Simulation summary

compound  space group  case  functional  remark  result
AlGaRu  Fdd2  -  DFT-HSE06  doubtful: two programs disagree under PBEsol  energy of mixing from RuAl2 and RuGa2 in the Fddd structure -17.26 meV/atom
YInO3  Pnma  Hg substituting for In, 1 in 8  SevenNet-0+D3(BJ) (machine-learned potential)  -  substitution energy 4.09 eV
Y2Sc8AlGaN12  Cm  -  DFT-HSE06  -  density 4.871 g/cm³; mean distance to the nearest neighbour 2.227 Å; lattice constant a 31.50 Å; lattice constant b 3.191 Å; lattice constant c 5.528 Å; β of the conventional cell 100.1 °
AsCoNb  Pnma  (0 1 0) face, 7.4 Å thin film  DFT-PBEsol  -  work function 4.41 eV
Mg4RbSb3  R-3m  neutral Mg vacancy (V_{Mg}) (3-fold site), supercell of 32 atoms  DFT-r2SCAN  -  theoretical widest gap near the Fermi level 0.743 eV; theoretical gap between filled and empty levels 0.000 eV
Pt3Rh8  C2/m  neutral Rh vacancy (V_{Rh}) (site 2 of 4), supercell of 33 atoms  HSEsol  -  density of states within about 0.4 eV of the Fermi level 0.984 states/eV per atom
Ga5Ti2  P4/mbm  (1 0 0) face, 13.6 Å thin film  PET-OMat-S (machine-learned potential)  -  surface energy 1.40 J/m2
Al2O5Sr2  Ima2  -  DFT-r2SCAN  -  formation energy -3.26 eV/atom